| compound | theory | remark | shortest Si–Ti bond length between adsorbate and surface [angstrom] | shortest H–Ti bond length between adsorbate and surface [angstrom] | shortest Cl–Ti bond length between adsorbate and surface [angstrom] | longest Si–H bond in the adsorbed species [angstrom] | intra-adsorbate Si–Cl bond length [angstrom] |
|---|---|---|---|---|---|---|---|
| SiH3Cl adsorbed on Si/Ti-terminated C54-TiSi2(131) (axes a < b < c) | rev-vdW-DF2 | some starts fell apart, so it may be short-lived | 2.56 | 1.85 | 2.33 | 1.68 | 2.51 |